DFT results

4H-SiC (space group P63mc), vacancy of Si next to interstitial F, on the quasi-cubic site of Si, net spin 2 μB at charge -1 and 1 μB at charge -2; HSE06 hybrid DFT (remark: the spin is unsure); configuration-coordinate difference ΔQ between the q = -1 and q = -2 equilibrium geometries 1.14 amu^½ Å; largest atomic displacement between the -1 and -2 charge states 0.19 Å
wurtzite GaN, gallium-site lithium neighboring an interstitial beryllium atom, net spin moment: 1 μB for charge +1, 0 μB for charge 0; DD-r2SCAN (remark: it has rearranged away from the named sites; the same atoms are lower as another defect); configuration-coordinate difference ΔQ between the q = +1 and q = 0 equilibrium geometries 1.97 amu^½ Å; largest atomic displacement between the +1 and 0 charge states 0.15 Å
c-Si, substitutional gold neighboring substitutional nitrogen, net spin moment: 1 μB for charge +1, 2 μB for charge 0; HSE06 hybrid DFT (remark: the spin is unsure); configuration-coordinate difference ΔQ between the q = +1 and q = 0 equilibrium geometries 1.67 amu^½ Å; largest atomic displacement between the +1 and 0 charge states 0.10 Å
α-Al2O3 (space group R-3c), Mo on Al's site, net spin 2 μB at charge +1 and 3 μB at charge 0; r2SCAN meta-GGA; configuration-coordinate difference ΔQ between the q = +1 and q = 0 equilibrium geometries 0.89 amu^½ Å; largest atomic displacement between the +1 and 0 charge states 0.07 Å
HfO2 (space group Pca21), N on O's site, on the O site with 3 Hf neighbours at a mean 2.10 Å, net spin 1 μB at charge +2 and 0 μB at charge +1, in a metastable form at charge +2; r2SCAN meta-GGA; configuration-coordinate difference ΔQ between the q = +2 and q = +1 equilibrium geometries 3.11 amu^½ Å; largest atomic displacement between the +2 and +1 charge states 0.25 Å
HfZrO4 (space group Pc), N on O's site, on the O site with 2 Hf + 1 Zr neighbours at a mean 2.11 Å, net spin 1 μB at charge +2 and 0 μB at charge +1, in a metastable form at charge +2; HISS; configuration-coordinate difference ΔQ between the q = +2 and q = +1 equilibrium geometries 2.97 amu^½ Å; largest atomic displacement between the +2 and +1 charge states 0.24 Å
wurtzite AlN (space group P6₃mc), aluminum-site potassium, net spin moment: 0 μB for charge +2, 1 μB for charge +1; r2SCAN meta-GGA (remark: the spin is unsure; may be a broken-symmetry spin state); configuration-coordinate difference ΔQ between the q = +2 and q = +1 equilibrium geometries 1.08 amu^½ Å; largest atomic displacement between the +2 and +1 charge states 0.09 Å
diamond (C), substitutional platinum, net spin moment: 0 μB for charge +2, 1 μB for charge +1; DD-r2SCAN; configuration-coordinate difference ΔQ between the q = +2 and q = +1 equilibrium geometries 1.59 amu^½ Å; largest atomic displacement between the +2 and +1 charge states 0.11 Å
beta-Ga₂O₃ (space group C2/m), gallium-site magnesium neighboring a gallium-site vacancy, first Ga site 4-coordinate by O, mean 1.84 Å, second Ga site 6-coordinate by O, mean 2.00 Å, spin-only moments 2 μB (charge -2) and 1 μB (charge -3), charge -3 in a higher-lying local minimum; HSE06 hybrid DFT (remark: the pair isn't bound at some charges; its two charges lie on unlike sites); configuration-coordinate difference ΔQ between the q = -2 and q = -3 equilibrium geometries 2.42 amu^½ Å; largest atomic displacement between the -2 and -3 charge states 0.17 Å
bixbyite In₂O₃, indium-site magnesium neighboring an indium-site vacancy, first In site 6-coordinate by O, mean 2.18 Å, second In site 6-coordinate by O, mean 2.19 Å, spin-only moments 3 μB (charge +1) and 2 μB (charge 0); DD-r2SCAN (remark: the same atoms are lower as another defect); configuration-coordinate difference ΔQ between the q = +1 and q = 0 equilibrium geometries 3.06 amu^½ Å; largest atomic displacement between the +1 and 0 charge states 0.17 Å